Relaxed structures from a DFT study of these cases:
- H2O adsorbed on a full inhibitor layer of butanethiol (bound by BuSH → C4H9S* + H*; 5.1 per nm²) on bare C54-TiSi2(001)
- the reaction C4H9S* + H2O → BuSH + OH* at a full inhibitor layer of butanethiol (bound by BuSH → C4H9S* + H*; 5.1 per nm²) on bare C54-TiSi2(001)

They can include metastable forms and reference structures, such as a clean host or a free molecule. Learned potentials proposed many of the starting structures, and made any amorphous part.

A slab (C32H82OS8Si64Ti32), relaxed in r2SCAN+rVV10 with the first 48 atoms held:
219
Lattice="12.5473 0 0 -1.763 12.492 0 0 0 30" pbc="T T F"
Si 4.962 0.254 6
Ti 2.242 0.781 6
Si 12.07 1.307 6
Si 9.447 1.816 6
Ti 6.727 2.342 6
Si 4.008 2.869 6
Si 1.384 3.377 6
Ti 11.212 3.904 6
Si 8.493 4.43 6
Si 5.869 4.939 6
Ti 3.15 5.465 6
Si 0.43 5.992 6
Si 10.354 6.5 6
Ti 7.634 7.027 6
Si 4.915 7.553 6
Si 2.292 8.062 6
Ti -0.428 8.588 6
Si 9.4 9.115 6
Si 6.776 9.623 6
Ti 4.057 10.15 6
Si 1.338 10.676 6
Si -1.286 11.184 6
Ti 8.542 11.711 6
Si 5.822 12.238 6
Ti 0 0 8.127
Si 9.828 0.527 8.127
Si 7.204 1.035 8.127
Ti 4.485 1.562 8.127
Si 1.765 2.088 8.127
Si 11.689 2.596 8.127
Ti 8.97 3.123 8.127
Si 6.25 3.65 8.127
Si 3.627 4.158 8.127
Ti 0.907 4.684 8.127
Si 10.735 5.211 8.127
Si 8.112 5.719 8.127
Ti 5.392 6.246 8.127
Si 2.673 6.773 8.127
Si 0.049 7.281 8.127
Ti 9.877 7.808 8.127
Si 7.158 8.334 8.127
Si 4.534 8.842 8.127
Ti 1.815 9.369 8.127
Si -0.905 9.896 8.127
Si 9.019 10.404 8.127
Ti 6.299 10.931 8.127
Si 3.58 11.457 8.127
Si 0.956 11.965 8.127
Si -0.005 3.642 10.24
Si 6.323 7.262 10.226
Ti 3.592 7.785 10.23
Si 0.886 8.314 10.238
Si 5.279 9.847 10.235
Si 3.591 0.505 10.255
Si 0.948 1.04 10.253
Ti 10.778 1.561 10.304
Si 8.049 2.109 10.272
Si 5.46 2.562 10.292
Ti 2.694 3.152 10.299
Si 9.899 4.205 10.266
Ti 7.198 4.679 10.277
Si 4.48 5.18 10.29
Si 1.838 5.716 10.263
Ti -0.856 6.236 10.284
Si 8.913 6.823 10.318
Si 10.753 8.857 10.253
Ti 8.04 9.39 10.348
Si 2.78 10.424 10.317
Ti 0.019 10.941 10.34
Si 9.857 11.396 10.281
Si 7.303 12.004 10.261
Ti 4.564 12.463 10.408
Si 6.575 10.806 12.143
Si 11.503 0.179 12.307
Si 3.149 1.695 12.252
Si 10.229 3.001 12.323
Si -0.418 4.778 12.31
Si 6.585 5.962 12.307
Si 3.863 6.457 12.337
Si 11.063 7.582 12.345
Si 2.76 8.98 12.262
Si 0.379 9.413 12.336
Ti 0.453 2.342 12.433
Ti 1.222 6.941 12.433
Ti 5.685 8.447 12.411
Ti 8.555 0.925 12.483
Si 7.7 3.387 12.463
Ti 4.936 3.769 12.466
Si 2.221 4.509 12.509
Ti 9.392 5.554 12.5
Ti 10.367 10.065 12.471
Ti 2.301 11.692 12.479
Si -0.339 12.378 12.518
Si 8.361 8.158 12.626
Si 5.822 1.175 12.7
H 5.907 5.069 13.491
H 4.669 7.217 13.531
H 7.11 0.967 13.638
H 10.578 6.58 13.56
H 8.751 6.971 13.629
Si 8.295 11.41 13.634
H 5.018 0.219 13.741
H 5.531 2.432 13.653
H 7.144 8.503 13.706
S 4.01 9.928 13.831
S 3.296 3.728 14.392
S 0.691 11.546 14.417
S 8.522 4.31 14.463
S 0.532 6.413 14.646
S -0.147 1.983 14.678
S 9.373 0.523 14.947
S 9.584 10.029 14.892
H 2.853 8.166 15.039
H 5.521 11.822 15.125
H 3.359 1.142 15.244
H 7.154 6.209 15.201
H 11.499 4.159 15.277
H 4.461 5.649 15.318
C 3.187 9.17 15.313
H 11.37 7.935 15.371
H 0.412 8.692 15.462
H 2.308 9.793 15.485
C 3.615 5.039 15.642
H 10.54 12.132 15.607
C 2.766 0.343 15.691
C 7.548 5.305 15.672
H 2.719 5.665 15.687
C -0.137 7.771 15.673
C 11.717 3.236 15.817
H 6.69 8.994 15.753
C 6.187 12.279 15.858
H 1.794 0.759 15.962
H 6.934 1.681 15.99
H 6.706 4.679 15.986
C 10.404 11.162 16.092
H 10.768 2.812 16.16
H -1.157 10.715 16.242
H 8.054 9.187 16.336
H 4.856 8.368 16.395
H 9.219 6.355 16.51
C 4.112 9.161 16.512
H 6.585 11.492 16.504
O 7.128 9.094 16.608
H 4.667 10.102 16.576
H 2.671 11.814 16.594
C 7.246 0.868 16.659
H 0.788 4.307 16.738
C 8.456 5.641 16.847
H 4.815 3.787 16.925
C 1.692 12.211 16.89
C 0.103 3.491 16.997
C 3.882 4.362 16.978
H 6.325 0.433 17.067
C -0.055 7.393 17.143
H 0.73 2.61 17.181
H 3.087 3.637 17.179
H 8.995 4.738 17.161
H 1.103 11.355 17.241
H 8.689 11.781 17.235
H -0.694 6.523 17.326
H 9.01 1.852 17.401
H 0.967 7.072 17.378
C 9.662 11.313 17.406
H 4.261 1.537 17.712
H 7.092 7.065 17.7
C 8.086 1.422 17.803
H 2.821 7.998 17.78
C 3.364 8.946 17.824
H 0.149 9.415 17.838
H 12.454 0.642 17.879
H 4.704 6.126 17.899
H 11.052 8.808 17.875
H 2.608 9.728 17.943
H 9.464 10.336 17.863
C 3.627 0.707 18.039
H 7.016 3.29 17.951
C 7.694 6.218 18.036
H 11.212 4.664 18.096
C 3.949 5.364 18.123
C -0.454 8.529 18.073
H 2.989 5.889 18.181
H 2.653 1.146 18.284
C 11.89 3.822 18.277
H 7.006 5.46 18.425
C 10.478 12.176 18.366
H 8.386 0.595 18.457
H 11.249 2.971 18.538
H -1.098 11.697 18.543
C 7.337 2.475 18.603
H 9.295 7.468 18.783
H 5.068 8.175 18.926
C 4.307 8.953 19.019
H 6.442 2.053 19.069
C 8.634 6.675 19.143
H 4.835 9.907 19.091
H 3.444 12.113 19.061
H 0.899 5.011 19.205
C 4.223 0.049 19.276
H 7.956 2.907 19.393
C 0.274 4.144 19.436
H 5.22 4.205 19.446
H 10.583 0.443 19.536
C 4.25 4.706 19.462
H 9.266 5.853 19.493
C -0.279 8.168 19.541
H 0.942 3.301 19.639
H 1.822 11.727 19.632
H 3.494 3.954 19.702
C 9.77 12.417 19.692
H -0.871 7.287 19.8
H 0.768 7.938 19.76
H 8.085 7.066 20.002
H 3.767 8.793 19.955
H 4.342 0.762 20.094
H -0.588 8.984 20.198
H 9.553 11.473 20.199
H 4.264 5.438 20.272
H 12.139 0.536 20.364
H -0.275 4.363 20.353

A slab (C32H82OS8Si64Ti32), relaxed in r2SCAN+rVV10 with the first 48 atoms held:
219
Lattice="12.5473 0 0 -1.763 12.492 0 0 0 30" pbc="T T F"
Si 4.962 0.254 6
Ti 2.242 0.781 6
Si 12.07 1.307 6
Si 9.447 1.816 6
Ti 6.727 2.342 6
Si 4.008 2.869 6
Si 1.384 3.377 6
Ti 11.212 3.904 6
Si 8.493 4.43 6
Si 5.869 4.939 6
Ti 3.15 5.465 6
Si 0.43 5.992 6
Si 10.354 6.5 6
Ti 7.634 7.027 6
Si 4.915 7.553 6
Si 2.292 8.062 6
Ti -0.428 8.588 6
Si 9.4 9.115 6
Si 6.776 9.623 6
Ti 4.057 10.15 6
Si 1.338 10.676 6
Si -1.286 11.184 6
Ti 8.542 11.711 6
Si 5.822 12.238 6
Ti 0 0 8.127
Si 9.828 0.527 8.127
Si 7.204 1.035 8.127
Ti 4.485 1.562 8.127
Si 1.765 2.088 8.127
Si 11.689 2.596 8.127
Ti 8.97 3.123 8.127
Si 6.25 3.65 8.127
Si 3.627 4.158 8.127
Ti 0.907 4.684 8.127
Si 10.735 5.211 8.127
Si 8.112 5.719 8.127
Ti 5.392 6.246 8.127
Si 2.673 6.773 8.127
Si 0.049 7.281 8.127
Ti 9.877 7.808 8.127
Si 7.158 8.334 8.127
Si 4.534 8.842 8.127
Ti 1.815 9.369 8.127
Si -0.905 9.896 8.127
Si 9.019 10.404 8.127
Ti 6.299 10.931 8.127
Si 3.58 11.457 8.127
Si 0.956 11.965 8.127
Si 0.002 3.636 10.245
Si 6.322 7.26 10.217
Ti 3.59 7.791 10.229
Si 0.885 8.311 10.246
Si 5.274 9.85 10.225
Si 7.312 12.015 10.248
Si 3.588 0.509 10.258
Si 0.949 1.032 10.265
Ti 10.782 1.556 10.308
Si 8.048 2.108 10.267
Si 5.457 2.563 10.293
Ti 2.695 3.156 10.304
Si 9.899 4.202 10.263
Ti 7.195 4.676 10.269
Si 4.475 5.184 10.29
Si 1.833 5.717 10.272
Ti -0.858 6.237 10.29
Si 8.912 6.818 10.31
Si 10.759 8.854 10.261
Ti 8.044 9.392 10.348
Si 2.777 10.418 10.317
Ti 0.023 10.942 10.333
Si 9.864 11.391 10.29
Ti 4.566 12.459 10.399
Si 6.566 10.823 12.107
Si 11.492 0.158 12.328
Si 3.142 1.701 12.262
Si 10.233 3.005 12.317
Si -0.404 4.767 12.307
Si 6.583 5.962 12.29
Si 3.867 6.48 12.339
Si 2.75 8.974 12.275
Si 0.362 9.424 12.339
Ti 0.45 2.323 12.448
Si 7.7 3.392 12.447
Si 11.068 7.577 12.363
Ti 5.696 8.452 12.388
Ti 8.555 0.929 12.477
Ti 4.935 3.773 12.467
Si 2.232 4.517 12.53
Ti 9.402 5.55 12.487
Ti 1.227 6.945 12.46
Ti 10.345 10.052 12.488
Ti 2.289 11.69 12.468
Si -0.336 12.356 12.528
Si 8.341 8.119 12.592
Si 5.816 1.186 12.671
H 5.932 5.07 13.485
H 4.675 7.251 13.524
H 7.103 0.969 13.609
H 5.528 2.431 13.642
H 10.581 6.576 13.578
H 8.76 6.962 13.608
Si 8.228 11.425 13.645
H 5.031 0.218 13.698
H 7.144 8.482 13.678
S 4.07 10.015 13.727
S 3.347 3.818 14.439
S 8.534 4.332 14.456
S 0.747 11.565 14.473
S -0.067 1.895 14.708
S 0.589 6.516 14.71
S 9.354 9.92 14.866
S 9.348 0.568 14.961
H 7.279 6.341 15.09
H 2.653 1.372 15.181
H 11.618 4.115 15.206
H 4.703 5.676 15.184
H 2.921 8.458 15.184
H 5.429 11.985 15.21
H 0.599 8.865 15.332
C 3.487 9.377 15.355
C 3.77 5.234 15.537
H 2.966 5.969 15.452
C 3.011 0.433 15.608
H 4.104 0.454 15.601
C 7.676 5.474 15.624
H -0.967 8.106 15.615
C 0.116 7.966 15.722
H 2.797 10.143 15.721
H 6.884 1.909 15.847
C 11.757 3.192 15.772
H 10.205 12.021 15.756
C 6.105 12.485 15.906
H 5.49 9.827 16.043
H 10.77 2.818 16.06
H 6.842 4.924 16.071
C 10.138 11 16.141
H 9.56 6.342 16.151
H 5.033 8.152 16.23
H -1.391 10.619 16.246
C 4.655 9.176 16.317
C 7.2 1.171 16.596
H 6.454 11.76 16.646
H 0.961 3.999 16.687
C 8.706 5.882 16.665
C 2.48 0.229 17.012
H 1.389 0.303 16.999
C 0.075 3.434 16.996
H 4.649 3.923 17.008
C 3.91 4.732 16.964
H 6.292 0.79 17.079
H 8.949 2.285 17.174
H 9.091 4.982 17.159
H 1.546 7.424 17.228
C 0.49 7.718 17.175
H 7.801 7.753 17.217
H 2.96 4.298 17.291
H 8.322 11.222 17.256
H 0.431 2.477 17.396
C 9.36 10.926 17.441
H 0.962 11.711 17.359
H 5.244 6.295 17.585
H -0.077 6.861 17.552
C 8.073 1.836 17.655
H 2.779 2.25 17.671
H 11.434 5.093 17.665
C 8.17 6.847 17.714
H 0.897 9.745 17.731
H 6.932 3.673 17.789
C 4.236 9.481 17.752
H 9.325 9.888 17.795
H 3.86 10.511 17.789
H 4.156 1.207 17.942
C 4.304 5.846 17.924
H 3.551 6.64 17.873
C 3.062 1.244 17.988
H 3.394 8.839 18.034
H -0.771 9.273 17.972
C 11.881 4.189 18.092
C 0.262 8.923 18.077
H 11.721 0.365 18.166
H 7.312 6.393 18.225
H 10.112 7.643 18.25
H 8.449 1.066 18.339
C 7.32 2.893 18.448
H 11.042 3.576 18.447
H 6.196 10.002 18.533
C 9.945 11.821 18.527
C 9.237 7.207 18.74
H 5.785 8.3 18.713
C 5.375 9.311 18.749
H -1.557 11.544 18.704
H 1.054 5.208 18.923
H 6.477 2.443 18.977
H 7.964 3.375 19.188
C 0.244 4.554 19.256
H 9.572 6.317 19.279
C 2.594 1.008 19.419
H 5.22 4.595 19.44
C 4.447 5.362 19.361
H 1.511 1.134 19.506
H 8.869 7.927 19.475
C 0.549 8.617 19.54
H 0.701 3.659 19.689
H 3.51 4.927 19.719
H 1.571 8.249 19.672
H 8.118 12.027 19.677
H 1.049 12.475 19.744
O 4.152 12.479 19.657
H 5.045 9.483 19.779
H 4.478 11.586 19.804
C 9.16 11.731 19.828
H 3.208 12.428 19.836
H -0.126 7.843 19.914
H 4.715 6.179 20.035
H 3.066 1.699 20.12
H -0.296 5.072 20.052
H 0.426 9.502 20.17
H 9.161 10.708 20.213
H 9.58 12.38 20.599

A slab (C32H80S8Si64Ti32), relaxed in r2SCAN+rVV10 with the first 48 atoms held:
216
Lattice="12.5473 0 0 -1.763 12.492 0 0 0 30" pbc="T T F"
Si 4.962 0.254 6
Ti 2.242 0.781 6
Si 12.07 1.307 6
Si 9.447 1.816 6
Ti 6.727 2.342 6
Si 4.008 2.869 6
Si 1.384 3.377 6
Ti 11.212 3.904 6
Si 8.493 4.43 6
Si 5.869 4.939 6
Ti 3.15 5.465 6
Si 0.43 5.992 6
Si 10.354 6.5 6
Ti 7.634 7.027 6
Si 4.915 7.553 6
Si 2.292 8.062 6
Ti -0.428 8.588 6
Si 9.4 9.115 6
Si 6.776 9.623 6
Ti 4.057 10.15 6
Si 1.338 10.676 6
Si -1.286 11.184 6
Ti 8.542 11.711 6
Si 5.822 12.238 6
Ti 0 0 8.127
Si 9.828 0.527 8.127
Si 7.204 1.035 8.127
Ti 4.485 1.562 8.127
Si 1.765 2.088 8.127
Si 11.689 2.596 8.127
Ti 8.97 3.123 8.127
Si 6.25 3.65 8.127
Si 3.627 4.158 8.127
Ti 0.907 4.684 8.127
Si 10.735 5.211 8.127
Si 8.112 5.719 8.127
Ti 5.392 6.246 8.127
Si 2.673 6.773 8.127
Si 0.049 7.281 8.127
Ti 9.877 7.808 8.127
Si 7.158 8.334 8.127
Si 4.534 8.842 8.127
Ti 1.815 9.369 8.127
Si -0.905 9.896 8.127
Si 9.019 10.404 8.127
Ti 6.299 10.931 8.127
Si 3.58 11.457 8.127
Si 0.956 11.965 8.127
Si -0.002 3.644 10.239
Si 6.323 7.261 10.22
Ti 3.589 7.788 10.234
Si 0.886 8.314 10.239
Si 5.274 9.851 10.232
Si 3.589 0.502 10.255
Si 0.947 1.036 10.252
Ti 10.781 1.558 10.302
Si 8.047 2.107 10.269
Si 5.459 2.561 10.294
Ti 2.694 3.154 10.301
Si 9.898 4.203 10.264
Ti 7.196 4.676 10.273
Si 4.477 5.181 10.288
Si 1.834 5.718 10.262
Ti -0.858 6.239 10.291
Si 8.913 6.818 10.314
Si 10.755 8.856 10.265
Ti 8.042 9.39 10.349
Si 2.777 10.426 10.322
Ti 0.018 10.942 10.333
Si 9.86 11.388 10.287
Si 7.305 12.012 10.255
Ti 4.563 12.461 10.409
Si 6.58 10.813 12.125
Si 11.5 0.169 12.31
Si 3.15 1.694 12.251
Si 10.233 3.002 12.317
Si -0.41 4.769 12.31
Si 6.578 5.958 12.295
Si 3.872 6.465 12.345
Si 2.76 8.987 12.273
Si 0.369 9.418 12.329
Ti 0.46 2.325 12.43
Ti 1.232 6.953 12.438
Si 11.07 7.579 12.369
Ti 5.695 8.451 12.401
Ti 8.55 0.93 12.481
Si 7.708 3.39 12.461
Ti 4.936 3.772 12.465
Si 2.222 4.517 12.505
Ti 9.404 5.549 12.492
Ti 10.346 10.05 12.495
Ti 2.291 11.696 12.488
Si -0.337 12.373 12.509
Si 8.346 8.133 12.606
Si 5.809 1.174 12.695
H 5.911 5.065 13.492
H 4.673 7.228 13.538
H 7.101 0.958 13.628
H 5.533 2.436 13.647
H 10.583 6.571 13.579
H 8.755 6.958 13.61
Si 8.255 11.451 13.647
H 7.154 8.487 13.69
H 4.999 0.231 13.751
S 4.06 9.975 13.784
S 3.285 3.713 14.386
S 0.658 11.513 14.426
S 8.536 4.332 14.476
S -0.061 1.914 14.678
S 0.56 6.544 14.668
S 9.366 9.971 14.904
S 9.391 0.606 14.95
H 7.182 6.286 15.048
H 3.121 8.177 15.106
H 5.519 11.946 15.227
H 3.154 1.163 15.291
C 3.381 9.215 15.324
H 4.491 5.542 15.443
H 0.518 8.842 15.445
H 11.366 3.895 15.477
H -1.082 8.104 15.451
H 2.465 9.766 15.541
C 7.587 5.437 15.604
C 2.716 0.271 15.742
H 0.564 4.001 15.691
C 3.577 4.992 15.681
H 2.727 5.679 15.662
C -0.028 7.931 15.699
H 10.346 12.048 15.716
C -0.296 3.336 15.797
H 6.85 1.818 15.875
C 6.193 12.463 15.912
H 6.752 4.855 16.006
H 1.732 0.54 16.133
C 10.238 11.042 16.132
H 5.272 8.739 16.239
H -1.312 10.602 16.211
H 9.383 6.41 16.265
H 2.825 11.949 16.431
C 4.375 9.33 16.464
C 7.261 1.124 16.62
H 4.703 10.368 16.571
H 6.583 11.741 16.634
C 8.517 5.903 16.711
C 1.827 12.168 16.83
H 8.907 2.443 17.04
H 4.554 3.599 16.996
C 3.675 4.256 17.009
H 2.806 3.596 17.113
H 1.401 11.208 17.147
H 6.404 0.705 17.161
C 12.11 2.837 17.224
H 8.907 5.031 17.248
C 0.135 7.558 17.164
H 7.509 7.745 17.161
H 11.262 2.144 17.281
H 1.173 7.25 17.34
H -0.483 6.681 17.379
H 8.569 11.58 17.368
H 0.455 2.255 17.488
C 9.526 11.06 17.471
C 8.152 1.881 17.6
C 7.825 6.84 17.693
H 3.373 7.853 17.659
H 4.229 1.504 17.772
C 3.751 8.871 17.778
H 9.292 10.037 17.79
H 6.807 3.558 17.891
H 11.082 4.583 17.947
H 0.386 9.566 17.884
H -1.261 8.983 17.96
H 2.881 9.5 17.993
C 3.705 0.584 18.05
H 4.601 5.855 18.122
H 6.913 6.36 18.068
C -0.221 8.684 18.122
H 12.354 0.281 18.21
H 8.699 1.162 18.223
C 11.929 3.954 18.244
H 0.264 4.605 18.227
C 3.743 5.18 18.218
H 2.85 5.814 18.23
H 2.7 0.89 18.366
C 7.357 2.827 18.489
H 9.649 7.674 18.506
C 10.36 11.757 18.544
H -1.226 11.242 18.649
H 5.575 8.258 18.775
C 8.727 7.21 18.863
C 4.73 8.929 18.941
H 3.66 12.07 18.921
H 6.627 2.276 19.089
H 5.131 9.938 19.068
H 8.004 3.38 19.173
C 2.656 12.394 19.21
H 9.007 6.321 19.435
C 3.831 4.404 19.526
H 8.242 7.911 19.546
H 2.109 11.505 19.536
H 2.968 3.743 19.641
H 4.729 3.782 19.552
C -0.012 8.294 19.578
H 10.811 2.788 19.688
C 11.706 3.415 19.651
H -0.627 7.429 19.841
H 1.032 8.025 19.761
H 8.698 12.34 19.807
H 4.253 8.642 19.88
C 9.647 11.803 19.888
H 0.003 2.796 19.97
H 4.519 0.568 20.07
H 9.427 10.795 20.249
H -0.273 9.108 20.257
H 11.586 4.217 20.381
H 3.859 5.071 20.389
H 10.249 12.308 20.646

A slab (C28H72OS7Si64Ti32), relaxed in r2SCAN+rVV10 with the first 48 atoms held:
204
Lattice="12.5473 0 0 -1.763 12.492 0 0 0 30" pbc="T T F"
Si 4.962 0.254 6
Ti 2.242 0.781 6
Si 12.07 1.307 6
Si 9.447 1.816 6
Ti 6.727 2.342 6
Si 4.008 2.869 6
Si 1.384 3.377 6
Ti 11.212 3.904 6
Si 8.493 4.43 6
Si 5.869 4.939 6
Ti 3.15 5.465 6
Si 0.43 5.992 6
Si 10.354 6.5 6
Ti 7.634 7.027 6
Si 4.915 7.553 6
Si 2.292 8.062 6
Ti -0.428 8.588 6
Si 9.4 9.115 6
Si 6.776 9.623 6
Ti 4.057 10.15 6
Si 1.338 10.676 6
Si -1.286 11.184 6
Ti 8.542 11.711 6
Si 5.822 12.238 6
Ti 0 0 8.127
Si 9.828 0.527 8.127
Si 7.204 1.035 8.127
Ti 4.485 1.562 8.127
Si 1.765 2.088 8.127
Si 11.689 2.596 8.127
Ti 8.97 3.123 8.127
Si 6.25 3.65 8.127
Si 3.627 4.158 8.127
Ti 0.907 4.684 8.127
Si 10.735 5.211 8.127
Si 8.112 5.719 8.127
Ti 5.392 6.246 8.127
Si 2.673 6.773 8.127
Si 0.049 7.281 8.127
Ti 9.877 7.808 8.127
Si 7.158 8.334 8.127
Si 4.534 8.842 8.127
Ti 1.815 9.369 8.127
Si -0.905 9.896 8.127
Si 9.019 10.404 8.127
Ti 6.299 10.931 8.127
Si 3.58 11.457 8.127
Si 0.956 11.965 8.127
Si -0.002 3.639 10.238
Si 6.334 7.265 10.227
Ti 3.594 7.784 10.239
Si 0.881 8.306 10.238
Si 3.579 0.499 10.252
Si 0.922 1.036 10.253
Ti 10.777 1.555 10.295
Si 8.057 2.088 10.288
Si 5.467 2.551 10.292
Ti 2.697 3.149 10.301
Si 9.904 4.19 10.26
Ti 7.208 4.667 10.29
Si 4.478 5.177 10.289
Si 1.828 5.719 10.272
Ti -0.862 6.238 10.287
Si 8.917 6.812 10.305
Si 10.75 8.881 10.257
Ti 8.063 9.365 10.31
Si 5.318 9.888 10.279
Si 2.785 10.425 10.316
Ti 0.011 10.937 10.327
Si 9.842 11.434 10.277
Si 7.267 12.002 10.267
Ti 4.542 12.473 10.38
Si 3.104 1.674 12.246
Si 6.863 10.735 12.188
Si 11.321 0.144 12.346
Si 10.24 2.997 12.315
Si -0.406 4.764 12.306
Si 6.51 5.926 12.31
Si 2.738 8.993 12.266
Si 0.331 9.406 12.317
Ti 0.427 2.301 12.439
Si 3.864 6.461 12.356
Si 11.048 7.609 12.353
Ti 5.683 8.438 12.399
Ti 10.247 10.115 12.44
Ti 8.614 0.87 12.53
Si 7.724 3.36 12.472
Ti 4.924 3.752 12.462
Si 2.213 4.498 12.515
Ti 9.408 5.537 12.464
Ti 1.211 6.945 12.464
Ti 2.258 11.684 12.484
Si -0.431 12.351 12.48
Si 8.41 8.257 12.649
Si 5.856 1.117 12.701
H 5.897 4.998 13.515
H 10.553 6.606 13.544
H 8.67 6.924 13.502
H 5.514 2.377 13.613
H 4.638 7.243 13.554
H 4.967 0.222 13.734
H 7.117 0.865 13.663
H 7.131 8.42 13.667
S 4.062 9.992 13.751
Si 8.348 11.051 14.092
S 3.284 3.7 14.39
S 0.593 11.508 14.395
S 8.564 4.358 14.462
S -0.027 1.82 14.673
S 0.514 6.644 14.724
S 9.477 0.541 14.889
H 7.132 6.264 14.995
H 3.135 8.193 15.075
H 11.31 8.216 15.172
H 0.329 9.011 15.152
H 2.944 1.182 15.3
C 3.382 9.235 15.292
H 11.361 3.796 15.411
H 4.454 5.581 15.391
H 8.06 9.272 15.381
H 5.581 12.027 15.395
H 0.561 3.996 15.499
C -0.197 8.128 15.514
H 2.455 9.771 15.5
O 7.964 10.223 15.508
C 7.594 5.459 15.573
C 2.662 0.226 15.746
C -0.256 3.303 15.712
C 3.569 5.001 15.664
H 2.696 5.658 15.671
H 7.077 2.012 15.813
C 8.063 0.099 15.99
H 6.796 4.851 16.01
H 1.701 0.356 16.247
H 9.313 6.601 16.171
H 5.268 8.774 16.217
H 2.919 12.115 16.204
C 4.364 9.354 16.441
C 7.438 1.34 16.602
C 8.514 6.016 16.646
H 4.689 10.392 16.56
C 1.95 12.197 16.711
H 6.712 11.933 16.757
H 9.106 2.651 16.966
H 4.64 3.653 16.952
C 3.742 4.283 16.994
C -0.144 8.077 17.03
H 1.678 11.187 17.037
H 2.897 3.6 17.14
H 7.293 7.722 17.134
H 6.551 1.011 17.156
C -0.286 2.941 17.187
H 9.007 5.19 17.169
H -0.205 10.22 17.179
H 11.445 2.235 17.375
H -0.698 7.207 17.4
H 0.896 7.943 17.352
H 10.786 9.464 17.369
H 0.641 2.42 17.457
C 8.365 2.096 17.551
H 3.351 7.852 17.59
C -0.704 9.36 17.639
H 4.276 1.557 17.659
H 11.212 4.735 17.729
C 7.76 6.876 17.653
C 3.726 8.868 17.738
C 3.846 0.593 17.947
H 6.997 3.748 17.895
H 0.401 4.851 17.896
H 4.657 5.931 18.039
H 2.849 9.487 17.955
C -0.45 4.179 18.061
H 6.939 6.288 18.079
H 8.925 1.374 18.156
C 3.832 5.224 18.188
H 2.916 5.824 18.239
H 2.847 0.811 18.343
H 9.477 7.985 18.363
C 7.6 3.04 18.469
H 5.548 8.257 18.742
H 3.92 12.166 18.662
C 8.659 7.387 18.769
C 4.685 8.902 18.918
C 2.929 12.437 19.036
H 6.918 2.48 19.115
H 8.269 3.618 19.11
H 5.061 9.914 19.089
C -0.533 9.411 19.151
H 9.1 6.555 19.324
H 0.525 9.35 19.423
H 2.457 11.521 19.402
C 11.972 3.843 19.54
H 4.943 3.881 19.477
C 4.022 4.468 19.496
H 8.109 8.011 19.476
H -1.043 8.574 19.634
H -0.935 10.335 19.572
H 11.102 3.206 19.721
H 3.192 3.776 19.665
H 4.198 8.566 19.836
H 4.828 0.613 19.889
H 0.305 3.302 19.896
H 11.863 4.741 20.151
H 4.073 5.146 20.349
